First-principles data

* cesium rubidium gold antimonide CsRbAuSb (P2$_1$/m, #11), on the lattice of CsRbAgSb: PBEsol theoretical E$_{gap}$ 0.98 eV
* ordered Nb$_{0.875}$Ta$_{0.125}$ (I4/mmm, #139): PET-MAD-S 1.6 (machine-learned potential) lowest zone-center optical phonon frequency (negative if imaginary) 85.86 cm-1